- Mg2Ir2Al [Immm, orthorhombic]: r²SCAN Im ε_inter at ħω = 0.5 eV 37, Im ε_inter at ħω = 0.75 eV 23, Im ε_inter at ħω = 1 eV 20, Im ε_inter at ħω = 1.25 eV 22, Im ε_inter at ħω = 1.5 eV 23, Im ε_inter at ħω = 2 eV 21
- Zn2Ga6Al3 [R-3m, rhombohedral]: r²SCAN 400–700 nm absorption cross section per volume of a sphere in water in the small-particle limit 2.7 μm²/μm³, 700–1350 nm absorption cross section per volume of a sphere in water in the small-particle limit 0.78 μm²/μm³
- Sr2Rh2Cu [Immm]: r²SCAN Bader volume averaged over Sr sites 19.3 Å³, Bader volume averaged over Rh sites 26.0 Å³, Bader volume averaged over Cu sites 20.1 Å³
- SrPtCuIn5 [Imm2]: r²SCAN ε1 at 633 nm -14, imaginary part of the dielectric constant at a wavelength of 633 nm 26
- YGa2 [I41/amd, tetragonal]: r²SCAN elastic tensor component C11 138 GPa, elastic tensor component C12 56.7 GPa, elastic tensor component C13 43.3 GPa, elastic tensor component C33 196 GPa, elastic tensor component C44 58.6 GPa, elastic tensor component C66 60.7 GPa
- Ra2BiIrO6 [Fm-3m, cubic]: HSE06 computed direct gap Eg^dir 1.25 eV
- TlPuHF6 [P1, triclinic]: r²SCAN hole mass mh at 9 degrees from [011] 1.9 m₀, hole effective mass at 4° from the a axis 5.9 m₀
- Sc6GaAs2 [P-62m]: r²SCAN As 4s orbital occupancy per atom 1.6, centre of gravity of the occupied As 4s states with respect to the Fermi energy -11.74 eV, As 4p orbital occupancy per atom 4.1, centre of gravity of the occupied As 4p states with respect to the Fermi energy -3.79 eV
- CaCdInCl5 [C2/c, monoclinic]: r2SCAN+rVV10 average Bader charge of Ca 1.60 e, average Bader charge of Cd 1.18 e, average Bader charge of In 0.83 e, average Bader charge of Cl -0.72 e
- K2TeCl6 [P21/c, monoclinic]: HSE06 computed direct gap Eg^dir 3.63 eV, computed E_gap with SO coupling 3.22 eV, computed lowest direct bandgap including spin-orbit interaction 3.30 eV
- CaYIn2Te4 [P2/m, monoclinic]: r2SCAN+rVV10 Te 5p orbital occupancy per atom 4.7, centre of gravity of the occupied Te 5p states with respect to the Fermi energy -2.55 eV
- ordered CoPtGe0.5Si0.5 [P4mm, tetragonal]: r²SCAN Co 3d orbital occupancy per atom 8.0, centre of gravity of the occupied Co 3d states with respect to the Fermi energy -2.09 eV, Pt 5d orbital occupancy per atom 9.0, centre of gravity of the occupied Pt 5d states with respect to the Fermi energy -3.95 eV, Ge 4s orbital occupancy per atom 1.4, centre of gravity of the occupied Ge 4s states with respect to the Fermi energy -10.07 eV
- YRhGe3 [P2/m, monoclinic]: r²SCAN average Bader charge of Y 1.74 e, average Bader charge of Rh -1.08 e, average Bader charge of Ge -0.22 e
- C3H10CuO8 [P-1, triclinic]: HSE06 computed direct gap Eg^dir 4.43 eV
- ZrNi9In2 [R-3m]: r²SCAN resistivity × MFP, worst axis 14.8 ×10⁻¹⁶ Ω m², spin polarisation of the current 6 %
- Tl3SmHo2S6 [C2/m, monoclinic]: r2SCAN+rVV10 occupied S 3p band center relative to the valence band maximum -2.60 eV
- AlNSCl3 [P21/c, monoclinic]: r2SCAN+rVV10 shifted to the HSE06 gap refractive index n (λ → ∞) 1.83, electronic contribution to the dielectric constant 3.36, refractive index at 589 nm 1.90, Δn(λ → ∞) 0.231, Δn(589 nm) 0.293, Abbe number Vd 15
- Hf2Ni3As3 [Pnma, orthorhombic]: r²SCAN D(EF) with spin-orbit interaction 0.47 per eV per atom
- K2CuTaS4 [Fddd]: r2SCAN+rVV10 average Bader charge of K 0.84 e, average Bader charge of Cu 0.45 e, average Bader charge of Ta 1.96 e, average Bader charge of S -1.03 e
- Ba2UNpS6 [P21/c, monoclinic]: r2SCAN+rVV10 shifted to the HSE06 gap computed absorption threshold measured from the band-gap energy 0.04 eV, optical absorption edge at 10 μm⁻¹ (direct transitions only) 1.31 eV, direct absorption coefficient at 589 nm 12 per μm, ideal solar cell efficiency for a 0.5 μm thick absorber with direct absorption only 30.6 %
- TiNb2Mn [I4/mmm, tetragonal]: r²SCAN absolute value of the nuclear quadrupole coupling constant of manganese 6.25 MHz, highest nuclear quadrupole resonance frequency of manganese 1.88 MHz
- Li2PbUO6 [R3, rhombohedral]: r²SCAN distance to the convex hull 40 meV/atom, cohesive energy 5.14 eV/atom, crystal density 7.58 g/cm³, ΔEf with SOC -2.294 eV/atom
- Rb2KAsO4 [I-42m, tetragonal]: r2SCAN shifted to the HSE06 gap refractive index n (λ → ∞) 1.58, electronic contribution to the dielectric constant 2.50, refractive index at 589 nm 1.60, Δn(λ → ∞) 0.001, Δn(589 nm) 0.002, Abbe number Vd 49
- YFeAl [Amm2, orthorhombic]: r²SCAN B0 82 GPa